DFT results

Crystal  Space group  Case  Theory  Remark  Result
Cu  Fm-3m, no. 225  in tension along [211], other stresses relaxed  RPBE  past the first instability in r2SCAN  Cauchy stress at 25% tensile strain 11.2 GPa
GeTe  R3m, no. 160  polar rhombohedral structure, in uniaxial strain normal to (10-10), lateral lattice held  DFT-PBEsol  -  Cauchy stress at 0.6% tensile strain 0.54 GPa; Cauchy stress at 1.2% tensile strain 1.08 GPa; Cauchy stress at 1.65% tensile strain 1.24 GPa
CuBe  Pm-3m  in tension along [110], other stresses relaxed  DFT-PBEsol  -  Cauchy stress at 1% tensile strain 2.11 GPa; Cauchy stress at 2.5% tensile strain 5.10 GPa; Cauchy stress at 5% tensile strain 10.2 GPa
SiC  F-43m  under a constant hydrostatic pressure of 8 GPa, in tension along [100], other stresses relaxed, stress and strain counted from the hydrostatic state  RPBE  -  Cauchy stress at 30% tensile strain 96.3 GPa; Cauchy stress at 32.5% tensile strain 98.2 GPa; Cauchy stress at 35% tensile strain 97.7 GPa; Cauchy stress at 37.5% tensile strain 95.2 GPa
Al3Sc  Pm-3m, no. 221  L12 structure, in tension along [211], other stresses relaxed  RPBE  past the first instability in r2SCAN  Cauchy stress at 17.5% tensile strain 12.1 GPa; Cauchy stress at 20% tensile strain 12.7 GPa; Cauchy stress at 22.5% tensile strain 13.0 GPa; Cauchy stress at 25% tensile strain 12.9 GPa; Cauchy stress at 27.5% tensile strain 12.3 GPa
Ru  P63/mmc, no. 194  ordered alloy with antimony at a site fraction x = 1/16 on the ruthenium sublattice, neutral Ru15Sb cell of symmetry P-6m2, in tension along [0001], other stresses relaxed  RPBE  -  Cauchy stress at 11.1% tensile strain 29.6 GPa; Cauchy stress at 12.5% tensile strain 28.9 GPa; Cauchy stress at 15% tensile strain 27.6 GPa
SrF2  Fm-3m, no. 225  fluorite-type structure, in tension along [100], other stresses relaxed  DFT-PBEsol  past the first instability in r2SCAN  Cauchy stress at 47.5% tensile strain 34.0 GPa; Cauchy stress at 50% tensile strain 34.1 GPa; Cauchy stress at 52.5% tensile strain 34.0 GPa; Cauchy stress at 55% tensile strain 33.8 GPa; Cauchy stress at 57.5% tensile strain 33.3 GPa
ZrN  Fm-3m, no. 225  in tension along [111], other stresses relaxed  DFT-PBEsol  past the first instability in r2SCAN  Cauchy stress at 20% tensile strain 61.2 GPa; Cauchy stress at 22.5% tensile strain 67.4 GPa; Cauchy stress at 25% tensile strain 73.0 GPa; Cauchy stress at 27.5% tensile strain 77.9 GPa; Cauchy stress at 30% tensile strain 82.2 GPa; Cauchy stress at 32.5% tensile strain 86.0 GPa
Ge  Fd-3m, no. 227  ordered alloy with carbon at a site fraction x = 1/16 on the germanium sublattice, neutral Ge15C cell of symmetry F-43m, in tension along [111], other stresses relaxed  DFT-PBEsol  -  Cauchy stress at 22.5% tensile strain 10.4 GPa
MgAl2O4  Fd-3m, no. 227  spinel structure, in tension along [110], other stresses relaxed  DFT-PBEsol  past the first instability in r2SCAN  Cauchy stress at 17.5% tensile strain 23.9 GPa; Cauchy stress at 20% tensile strain 25.8 GPa; Cauchy stress at 22.5% tensile strain 27.2 GPa; Cauchy stress at 25% tensile strain 28.6 GPa; Cauchy stress at 27.5% tensile strain 29.7 GPa; Cauchy stress at 30% tensile strain 30.2 GPa
TaAl3  I4/mmm, no. 139  D022 structure, under a constant hydrostatic pressure of 4 GPa, in tension along [001], other stresses relaxed, stress and strain counted from the hydrostatic state  RPBE  past the first instability in r2SCAN  Cauchy stress at 32.5% tensile strain 31.4 GPa
KTaO3  Pm-3m, no. 221  cubic perovskite structure, in tension along [100], other stresses relaxed  DFT-r2SCAN  past the first instability in r2SCAN  Cauchy stress at 1% tensile strain 4.19 GPa; Cauchy stress at 2.5% tensile strain 9.70 GPa; Cauchy stress at 5% tensile strain 17.1 GPa; Cauchy stress at 7.5% tensile strain 22.7 GPa; Cauchy stress at 10% tensile strain 26.9 GPa; Cauchy stress at 12.5% tensile strain 29.8 GPa
MgO  Fm-3m, no. 225  in tension along [100], other stresses relaxed  RPBE  past the first instability in r2SCAN  Cauchy stress at 10% tensile strain 10.9 GPa
V2AlC  P63/mmc, no. 194  MAX-phase structure, in tension along [10-10], other stresses relaxed  RPBE  -  Cauchy stress at 15% tensile strain 25.5 GPa; Cauchy stress at 17.5% tensile strain 26.5 GPa; Cauchy stress at 20% tensile strain 27.1 GPa; Cauchy stress at 22.5% tensile strain 27.6 GPa; Cauchy stress at 25% tensile strain 27.9 GPa; Cauchy stress at 27.5% tensile strain 27.9 GPa
AlSb  F-43m, no. 216  in tension along [110], other stresses relaxed  RPBE  -  Cauchy stress at 15% tensile strain 7.79 GPa; Cauchy stress at 17.5% tensile strain 8.48 GPa; Cauchy stress at 20% tensile strain 9.00 GPa; Cauchy stress at 22.5% tensile strain 9.23 GPa; Cauchy stress at 25% tensile strain 9.18 GPa; Cauchy stress at 27.5% tensile strain 9.10 GPa
InAs  F-43m, no. 216  under a constant hydrostatic tension of 2 GPa, in tension along [100], other stresses relaxed, stress and strain counted from the hydrostatic state  RPBE  -  Cauchy stress at 15% tensile strain 6.55 GPa; Cauchy stress at 17.5% tensile strain 7.43 GPa; Cauchy stress at 20% tensile strain 8.18 GPa; Cauchy stress at 22.5% tensile strain 8.81 GPa; Cauchy stress at 25% tensile strain 9.27 GPa; Cauchy stress at 27.5% tensile strain 9.59 GPa
AlN  P63mc, no. 186  ordered alloy with beryllium at a site fraction x = 1/8 on the aluminum sublattice, wurtzite structure, neutral Al7BeN8 cell of symmetry P3m1, in tension along [0001], other stresses relaxed  RPBE  the cell distorts with no load, and only one orientation of that was followed  Cauchy stress at 5% tensile strain 10.8 GPa; Cauchy stress at 7.5% tensile strain 16.3 GPa; Cauchy stress at 10% tensile strain 21.5 GPa; Cauchy stress at 12.5% tensile strain 25.7 GPa
CoAl  Pm-3m  in tension along [100], other stresses relaxed  RPBE  -  Cauchy stress at 1% tensile strain 1.71 GPa; Cauchy stress at 2.5% tensile strain 3.84 GPa; Cauchy stress at 5% tensile strain 6.78 GPa; Cauchy stress at 7.5% tensile strain 9.26 GPa; Cauchy stress at 10% tensile strain 11.4 GPa; Cauchy stress at 12.5% tensile strain 12.8 GPa
Ni  Fm-3m, no. 225  in tension along [100], other stresses relaxed  DFT-r2SCAN  past the first instability in PBEsol  Cauchy stress at 30% tensile strain 39.4 GPa; Cauchy stress at 32.5% tensile strain 39.7 GPa; Cauchy stress at 35% tensile strain 39.6 GPa; Cauchy stress at 37.5% tensile strain 39.2 GPa; Cauchy stress at 40% tensile strain 38.6 GPa
Pd2Si  P-62m  Fe2P-type structure, in tension along [0001], other stresses relaxed  DFT-r2SCAN  past the first instability in r2SCAN  Cauchy stress at 42.5% tensile strain 23.7 GPa; Cauchy stress at 45% tensile strain 23.6 GPa; Cauchy stress at 47.5% tensile strain 23.3 GPa; Cauchy stress at 50% tensile strain 22.8 GPa
BN  P63mc  wurtzite structure, in tension along [0001], other stresses relaxed  RPBE  -  Cauchy stress at 12.5% tensile strain 16.8 GPa
TiN  Fm-3m, no. 225  ordered alloy with iridium at a site fraction x = 1/8 on the titanium sublattice, neutral Ti7IrN8 cell of symmetry Fm-3m, in tension along [100], other stresses relaxed  DFT-PBEsol  -  Cauchy stress at 15% tensile strain 22.1 GPa; Cauchy stress at 17.5% tensile strain 24.5 GPa; Cauchy stress at 20% tensile strain 25.8 GPa; Cauchy stress at 22.5% tensile strain 26.1 GPa; Cauchy stress at 25% tensile strain 25.9 GPa; Cauchy stress at 27.5% tensile strain 25.2 GPa
InP  F-43m  ordered alloy with Te on 1 of 8 P sites, neutral In8P7Te cell of symmetry F-43m, in tension along [111], other stresses relaxed  RPBE  -  Cauchy stress at 15% tensile strain 7.19 GPa; Cauchy stress at 16.2% tensile strain 7.06 GPa; Cauchy stress at 17.5% tensile strain 6.61 GPa
CuAl2  I4/mcm, no. 140  C16 structure, in tension along [110], other stresses relaxed  RPBE  past the first instability in r2SCAN  Cauchy stress at 5% tensile strain 5.79 GPa; Cauchy stress at 7.5% tensile strain 8.03 GPa; Cauchy stress at 10% tensile strain 9.90 GPa; Cauchy stress at 12.5% tensile strain 11.2 GPa; Cauchy stress at 13.7% tensile strain 11.2 GPa; Cauchy stress at 15% tensile strain 11.2 GPa